According to r2SCAN+U, Ba2CaCo2O6 (R-3m, no. 166) has a valence-band separation Ev1 − Ev2 within the VBM spin channel of 0.00 eV.

According to r2SCAN+U, Sr2LaUO6 (P21/c, no. 14) has a valence-band separation Ev1 − Ev2 within the VBM spin channel of 0.00 eV and an energy distance to the opposite-spin VBM of 1.32 eV.

At the r2SCAN+U level, FrMgCoF6 (Imma, no. 74) shows a valence-band separation Ev1 − Ev2 within the VBM spin channel of 0.01 eV.

At the r²SCAN level, Rb4PuF10 (P4/m, no. 83) shows a valence-band separation Ev1 − Ev2 within the VBM spin channel of 0.00 eV and an energy distance to the opposite-spin VBM of 0.73 eV.

According to r2SCAN+U, olivine Mn2GeO4 has a valence-band separation Ev1 − Ev2 within the VBM spin channel of 0.00 eV.

According to r2SCAN+rVV10, RbUS4 (C2/c, no. 15) has a valence-band separation Ev1 − Ev2 within the VBM spin channel of 0.00 eV.

At the r2SCAN+rVV10 level, MgMnTe2 (R3m, no. 160) shows a valence-band separation Ev1 − Ev2 within the VBM spin channel of 0.09 eV.

According to r²SCAN, CoPaUS4 (P-1, no. 2) has a valence-band separation Ev1 − Ev2 within the VBM spin channel of 0.11 eV.

According to r2SCAN+U, NiAlTeO6 (P42nm, no. 102) has a valence-band separation Ev1 − Ev2 within the VBM spin channel of 0.00 eV.

At the r²SCAN level, Li2AgPtF8 (Cmmm, no. 65) shows a valence-band separation Ev1 − Ev2 within the VBM spin channel of 0.22 eV.

According to r²SCAN, BiRuO4 (Pc, no. 7) has a valence-band separation Ev1 − Ev2 within the VBM spin channel of 0.07 eV.

At the r²SCAN level, Rb2PbPu3O12 (R-3m, no. 166) shows a valence-band separation Ev1 − Ev2 within the VBM spin channel of 0.39 eV.